When a (101)-oriented delta′-Ti₂N surface (thickness t = 3.7 Å) is calculated with DFT (r2SCAN), the work function Φ is 2.9 eV.
When a (001)-oriented tetragonal NbSn₂ surface [I4/mmm] (thickness t = 4.6 Å) is calculated with r2SCAN+D3(BJ)-ATM, the work function Φ is 4.3 eV.
We ran hybrid DFT (HSE06) on a (100)-oriented monoclinic MnAu₆Ag₂ surface [C2/m] (thickness t = 8.6 Å) and found that its work function Φ is 4.6 eV.
When the (100) surface of B3N2P [I-4m2] (4.2 Å film) is calculated with r2SCAN+D3(BJ)-ATM, the work function Φ is 5.1 eV.
When the (100) surface of IrNi [I41/amd] (5.4 Å film) is calculated with TM, the work function Φ is 5.4 eV.
When a (001)-oriented monoclinic Nb₂W₂Mo₃ surface [C2/m] (thickness t = 7.0 Å) is calculated with DFT (r2SCAN), the work function Φ is 3.8 eV.
We ran DFT (PBEsol) on a (001)-oriented orthorhombic Mg₅In₆Ga surface [Immm] (thickness t = 20.2 Å) and found that its work function Φ is 3.9 eV.
When the (001) surface of Pd3CuZn [Cmcm] (8.1 Å film) is calculated with GAM, the work function Φ is 4.6 eV.
When a (100)-oriented tetragonal Sr₃BiS₄ surface [I4/mmm] (thickness t = 12.0 Å) is calculated with r2SCAN+SOC, the work function Φ is 3.4 eV.
We ran DFT (PBEsol) on a (100)-oriented tetragonal SrMgAu₅ surface [I-4m2] (thickness t = 14.3 Å) and found that its work function Φ is 4.5 eV.
When a (101)-cut slab of Ti₄PtZn (~9 Å thick, outermost Ti replaced by Mn) is calculated with DFT (r2SCAN) (remark: doubtful), the work function Φ is 3.7 eV.
We ran hybrid DFT (HSE06) on a (11-20)-oriented rhombohedral VHf₂TaC₄ surface [R-3m] (thickness t = 6.3 Å) and found that its work function Φ is 3.5 eV.
We ran HISS on a (100)-oriented tetragonal YbFe₂Ge₂ surface [I4/mmm] (thickness t = 3.9 Å) and found that its work function Φ is 4.4 eV.
When a (100)-oriented orthorhombic Y₂Ge₅ surface [Pmmn] (thickness t = 9.7 Å) is calculated with vdW-DF3-opt1, the work function Φ is 4.1 eV.
When a (110)-oriented tetragonal RuPt surface [P4/mmm] (thickness t = 11.4 Å) is calculated with r2SCAN+rVV10, the work function Φ is 5.4 eV.
When a (010)-cut slab of Mg₂ZnSi (thickness t ≈ 8 Å (ordered-cell indices)) is calculated with AM05, the work function Φ is 3.7 eV.
We ran DFT (PBEsol) on a (001)-cut slab of CaIrO₃ (~10 Å thick, outermost O replaced by S) and found that its work function Φ is 4.5 eV.
We ran DFT (r2SCAN) on a (100)-oriented tetragonal Sr₂Ca₂SbBiO surface [I4mm] (thickness t = 11.9 Å) and found that its work function Φ is 3.1 eV.
We ran DFT (r2SCAN) on a (110)-oriented tetragonal MnCo₂Ga₃ surface [P4/mmm] (thickness t = 3.9 Å) (remark: doubtful) and found that its work function Φ is 4.4 eV.
We ran DFT (LDA) on a (11-20) film of Rb2K2BeAs2 (about 8 Å thick (on the ordered crystal's own axes), with Zn for the outermost Be) and found that its work function Φ is 3.0 eV.
When Te substituting for Br in a sheet of CuC2NH2Br (25% Te) is calculated with hybrid DFT (HSE06) (remark: doubtful: a missing or small moment may come from starting with too little spin, or none), the work function Φ is 4.7 eV.
When a (100)-cut slab of SrAg₂GaS₄ (thickness t ≈ 10 Å (ordered-cell indices)) is calculated with mBEEF, the work function Φ is 6.3 eV.
We ran hybrid DFT (HSE06) on a (001)-oriented orthorhombic LaPtAl surface [Pnma] (thickness t = 7.8 Å) and found that its work function Φ is 2.7 eV.
We ran DFT (PBEsol) on a (10-10)-cut slab of Sc₃Ru₂NiSn₃ (thickness t ≈ 13 Å (ordered-cell indices), Hf substitution at the outermost Sc sites) and found that its work function Φ is 4.2 eV.